{"compound": "Ti2TaPd3Ge3", "space_group": "Amm2", "system": "-1.5% biaxial strain in the (100) plane", "method": "r2SCAN", "cell parameter a [Å]": 3.825, "b lattice parameter [Å]": 11.17, "c-axis lattice parameter [Å]": 6.492, "crystallographic density Dx [g/cm^3]": 9.743, "average distance from each atom to its closest neighbor [Å]": 2.528, "shortest Pd–neighbor distance in the first coordination shell [Å]": 2.423}
{"compound": "Al3B5N8", "space_group": "C2", "system": "+1.5% biaxial strain in the (100) plane", "method": "rev-vdW-DF2", "cell parameter a [Å]": 11.08, "b lattice parameter [Å]": 4.732, "c-axis lattice parameter [Å]": 5.555, "crystallographic density Dx [g/cm^3]": 2.889, "average distance from each atom to its closest neighbor [Å]": 1.552, "shortest B–neighbor distance in the first coordination shell [Å]": 1.457}